DFT results

r²SCAN predicts that Y4Pt2Zn5 in P2/m has a heat of formation of -0.6 eV per atom.